Simulation summary

Within DFT-r2SCAN, YMn6AlGe5 in No. 187 is found to have an avg. Bader charge (Y) of 1.63 e, an avg. Bader charge (Mn) of 0.15 e, an avg. Bader charge (Al) of 0.91 e and an avg. Bader charge (Ge) of -0.69 e.
Within DFT-r2SCAN, PtCuZn in P3m1 is found to have a Pt 5d projected DOS at the Fermi level (states/eV per Pt atom) of 0.20, a Cu 3d projected DOS at the Fermi level (states/eV per Cu atom) of 0.082 and a Zn 3d projected DOS at the Fermi level (states/eV per Zn atom) of 0.007.
Mg2Pt3In in P-3m1 was studied in DFT-r2SCAN, where its Pt 5d projected DOS at the Fermi level (states/eV per Pt atom) equals 0.33, its In 5s projected DOS at the Fermi level (states/eV per In atom) equals 0.080 and its In 5p projected DOS at the Fermi level (states/eV per In atom) equals 0.40.
Pd5In2Sb in No. 139 was studied in DFT-r2SCAN, where its magnitude of the Sb quadrupole coupling constant equals 75.0 MHz and its highest NQR transition frequency for Sb equals 22.5 MHz.